DFT results

Rh4Si3P (Pm)
functional: r²SCAN
minimum Rh–P interatomic distance: 2.34 Å
minimum Rh–Si interatomic distance: 2.38 Å

SrSnTe2 (P2_1/c)
functional: r2SCAN+rVV10
minimum Sn–Te interatomic distance: 3.02 Å
minimum Sr–Te interatomic distance: 3.28 Å

Sc8CAs3Se4 (R-3m)
functional: r²SCAN
minimum Sc–C interatomic distance: 2.42 Å
minimum Sc–As interatomic distance: 2.65 Å
minimum Sc–Se interatomic distance: 2.74 Å

Sb3As (Pmm2)
functional: r2SCAN+rVV10
minimum Sb–As interatomic distance: 2.72 Å
dNN(Sb–Sb): 2.85 Å

Cs2GaTiS4 (Fddd)
functional: r2SCAN+rVV10
minimum Ga–S interatomic distance: 2.29 Å
minimum Ti–S interatomic distance: 2.33 Å
minimum Cs–S interatomic distance: 3.67 Å

Mn2C (Pnnm)
functional: r²SCAN
minimum Mn–C interatomic distance: 1.97 Å

Mg3PtH6 (Cmc2_1)
functional: r²SCAN
minimum Pt–H interatomic distance: 1.64 Å
minimum Mg–H interatomic distance: 1.93 Å

BaFeMo2O8 (C2/m)
functional: r2SCAN+U
minimum Mo–O interatomic distance: 1.75 Å
minimum Fe–O interatomic distance: 2.08 Å
minimum Ba–O interatomic distance: 2.78 Å